compound, case, method, remark, result
(110) surface of silicon with every outermost atom terminated by a single hydrogen atom, "etch step H2O2(g) → H2O (near the surface, with no covalent bond to it) + O (on the site's own Si and its neighbour Si), with the surface's Si-Si (the named bond) parted (the first reaction of H2O2 near the Si-Si chain bond of (*Si)(*SiH)2SiF), A_cell = 1.25 nm²", r2SCAN+rVV10, -, zero-point correction to the activation barrier (from the adsorbed state) -0.05 eV; zero-point correction to the transition-state energy (relative to the separated reactants) 0.00 eV; zero-point correction to the adsorption energy before reaction 0.04 eV; zero-point correction to the reaction energy (from the separated reactants to the product) 0.05 eV
hydroxylated α-cristobalite SiO₂(101) with 4.9 single silanols per nm², "reaction O-La(iPrCp)2* + O3 → O-La(iPrCp)(iPrCpO3)* (oxidant's insertion; following O-H* + La(iPrCp)3 → O-La(iPrCp)2* + iPrCpH; the grafted La is bonded to two O and two OH of the surface), in-plane supercell area 1.63 nm²", r2SCAN+rVV10, an electron probably moves on adsorption; the reference surface relaxed to a lower form; the surface has already gained unpaired spins, zero-point correction to the activation barrier (from the adsorbed state) 0.00 eV; zero-point correction to the adsorption energy before reaction 0.03 eV
(0001) face of beta-Si₃N₄ bearing 6.0 chlorine atoms and 6.0 NH groups per square nanometer, "etch step (*N)SiCl3 + HF(g) → *NH + SiCl3F(g) (HF breaking the last Si-N back bond; once the site has reacted with 2 HCl), A_cell = 1.50 nm²", r2SCAN+rVV10, includes the strain of a crowded layer, zero-point correction to the activation barrier (from the adsorbed state) -0.06 eV; zero-point correction to the transition-state energy (relative to the separated reactants) 0.00 eV; zero-point correction to the adsorption energy before reaction 0.06 eV; zero-point correction to the reaction energy (from the separated reactants to the separated products) 0.10 eV
"mono-H-terminated Ge(111), one H per top-layer Ge", "etch step (*Ge)3Ge(OCH3) + HCl(g) → (*Ge)2GeCl(OCH3) + *GeH (HCl breaking the Ge-Ge back bond), 1.25 nm² slab cell", r2SCAN+rVV10, -, zero-point correction to the activation barrier (from the adsorbed state) -0.09 eV; zero-point correction to the transition-state energy (relative to the separated reactants) -0.04 eV; zero-point correction to the adsorption energy before reaction 0.05 eV; zero-point correction to the reaction energy (from the separated reactants to the product) 0.05 eV